Computed values

10^18.5 cm⁻³ Be-doped GaAs from growth at 600 °C and anion share 0.5 by HSE (33% exact exchange) defect energies with PBEsol corrections in mass action => decimal logarithm of the hole number density per cubic centimetre 18.50
Ge, doped with 10^20.6 cm⁻³ Ga, grown at 900 °C by our DFT code (r2SCAN) => decimal logarithm of the hole number density per cubic centimetre 20.60, log10 of the solubility limit in cm⁻³ 20.94
10^16.5 cm⁻³ S-doped CuI from growth at 340 °C and anion share 0.75 by VASP (PBEsol with hybrid band edges) => decimal logarithm of the hole number density per cubic centimetre 19.11, acceptor depth 0.327 eV, log10 of the compensating charge concentration in cm⁻³ 18.04, log10 of the solubility limit in cm⁻³ 18.29, μ − μ_sat -0.110 eV
MoS2 doped with phosphorus (10^18.5 cm⁻³) and oxygen (10^16.6 cm⁻³) and annealed at 600 °C following growth at 1100 °C in 10^−4 bar of hydrogen with anion share 0.65 by our DFT code (r2SCAN) (remark: hydrogen from H2 or its compound with the anion, whichever gives it the lower chemical potential) => decimal logarithm of the hole number density per cubic centimetre 17.95, acceptor depth 0.109 eV, μ − μ_sat -0.216 eV